First-principles data

Crystal & Space group & Theory & Result \\
\hline
C$_{9}$H$_{7}$NOS$_{2}$ & P2$_{1}$/c & r2SCAN+rVV10 & mean Bader basin volume (C) 9.8 Å³; mean Bader basin volume (H) 6.1 Å³; mean Bader basin volume (O) 16.7 Å³; mean Bader basin volume (N) 11.5 Å³; mean Bader basin volume (S) 29.1 Å³ \\
AlPS4 & C2/m & r2SCAN+rVV10 & mean Bader basin volume (Al) 4.7 Å³; mean Bader basin volume (P) 10.2 Å³; mean Bader basin volume (S) 26.8 Å³ \\
Y3Zn4Si4 & Immm & r²SCAN & mean Bader basin volume (Y) 16.0 Å³; mean Bader basin volume (Zn) 16.7 Å³; mean Bader basin volume (Si) 21.6 Å³ \\
Ag₂RuF₆ (silver ruthenium fluoride) & P4₂/mnm, No. 136 & r²SCAN & mean Bader basin volume (Ag) 20.4 Å³; mean Bader basin volume (Ru) 10.8 Å³; mean Bader basin volume (F) 14.7 Å³ \\
Cd$_{3}$PuO$_{6}$ & P$\bar{1}$ & r2SCAN+U & mean Bader basin volume (Cd) 15.7 Å³; mean Bader basin volume (Pu) 13.8 Å³; mean Bader basin volume (O) 14.2 Å³ \\
Cu$_{3}$O$_{2}$(AsO$_{4}$) & Cmc2$_{1}$ & r²SCAN & mean Bader basin volume (Cu) 10.4 Å³; mean Bader basin volume (As) 8.1 Å³; mean Bader basin volume (O) 13.7 Å³ \\
Ta10SeS3 & P4mm & r2SCAN+rVV10 & mean Bader basin volume (Ta) 16.4 Å³; mean Bader basin volume (Se) 22.1 Å³; mean Bader basin volume (S) 18.9 Å³ \\
Y$_{4}$BiSe$_{3}$ & Cmmm & r2SCAN+rVV10 & mean Bader basin volume (Y) 16.5 Å³; mean Bader basin volume (Bi) 40.8 Å³; mean Bader basin volume (Se) 32.4 Å³ \\